Calculated properties

Task: estimate the r2SCAN+rVV10 result for a freestanding HfO2 membrane with (110) faces and 8 cation layers, derived from the polar oIII polymorph (Pca2_1) (polar axis c, with 3 HF taken up on each face per 36 Å² cell) (remark: not checked against measurements).
Answer: polar displacement at the film center normalized to the bulk value (along the bulk polar direction) 94 %, modulus of the in-plane polar displacement u_IP (cations relative to anions, slab centre) 0.271 Å and mid-film cation–anion polar displacement (out-of-plane magnitude) 0.000 Å

Q: What does r2SCAN+rVV10 give for a freestanding Hf0.5Zr0.5O2 membrane with (111) faces and 2 cation layers, derived from the polar oIII polymorph (Pca2_1) (polar axis c, Hf and Zr in alternate planes, with 4 H2O taken up on each face and 1 × (H⁺ taken off on the positive face and H⁺ added on the negative face) per 45 Å² cell) (remark: not checked against measurements)?
A: The polar displacement at the film center normalized to the bulk value (along the bulk polar direction) is 105 %, the modulus of the in-plane polar displacement u_IP (cations relative to anions, slab centre) is 0.240 Å and the relative cation–anion displacement at the centre of the film (positive for cations shifted towards the positive surface) is 0.184 Å.